Computed values

According to DD-r2SCANH, reidite (zirconium orthosilicate) in I41/a has an onset of strong absorption (10 per μm) of 7.043 eV, a reflectance at 589 nm of 9.859 %, a refractive index at 589 nm of 1.915, an extinction coefficient at 589 nm of 0.000, a refractive index at 193 nm of 2.231 and an extinction coefficient at 193 nm of 0.000. Experimentally, ZrSiO4 (zircon, I41/amd) has a refractive index of 1.92 (at 589 nm, 298 K).

At the PBEsol level, cadmium orthostannate in Fddd shows an onset of strong absorption (10 per μm) of 2.175 eV, a reflectance at 589 nm of 17.51 %, a refractive index at 589 nm of 2.336, an extinction coefficient at 589 nm of 0.447, a refractive index at 193 nm of 2.093 and an extinction coefficient at 193 nm of 1.032.

According to PBEsol, Cd2PbSe2Te in P3m1 has an onset of strong absorption (10 per μm) of 1.628 eV, a reflectance at 589 nm of 28.34 %, a refractive index at 589 nm of 3.108, an extinction coefficient at 589 nm of 0.687, a refractive index at 193 nm of 1.495 and an extinction coefficient at 193 nm of 1.784.

At the PBE0 level, chalcopyrite copper gallium selenide (+1.6% biaxial strain in the (110) plane) shows an onset of strong absorption (10 per μm) of 2.902 eV, a reflectance at 589 nm of 26.42 %, a refractive index at 589 nm of 3.090, an extinction coefficient at 589 nm of 0.265, a refractive index at 193 nm of 2.747 and an extinction coefficient at 193 nm of 1.702. When unstrained CuGaSe2 (chalcopyrite, I-42d) is measured, the refractive index is 2.72.

According to PBEsol, lithium barium orthosilicate in I-42m (-2% biaxial strain in the (100) plane) has an onset of strong absorption (10 per μm) of 6.027 eV, a reflectance at 589 nm of 9.136 %, a refractive index at 589 nm of 1.866, an extinction coefficient at 589 nm of 0.000, a refractive index at 193 nm of 2.400 and an extinction coefficient at 193 nm of 0.255.

At the PBEsol level, Ba3GeSe4 in P4/mmm (on the lattice of Ba3GeS4) shows an onset of strong absorption (10 per μm) of 1.434 eV, a reflectance at 589 nm of 39.66 %, a refractive index at 589 nm of 3.351, an extinction coefficient at 589 nm of 1.812, a refractive index at 193 nm of 2.141 and an extinction coefficient at 193 nm of 1.892.

According to rev-vdW-DF2, Al6TeSe2S3 in P3m1 (on the lattice of Ga6TeSe2S3) has an onset of strong absorption (10 per μm) of 2.609 eV, a reflectance at 589 nm of 27.64 %, a refractive index at 589 nm of 3.215, an extinction coefficient at 589 nm of 0.065, a refractive index at 193 nm of 1.652 and an extinction coefficient at 193 nm of 2.234.

At the HSE06 level, Ca2Li2STeF2 in P4mm shows an onset of strong absorption (10 per μm) of 4.423 eV, a reflectance at 589 nm of 13.66 %, a refractive index at 589 nm of 2.172, an extinction coefficient at 589 nm of 0.000, a refractive index at 193 nm of 2.026 and an extinction coefficient at 193 nm of 1.638.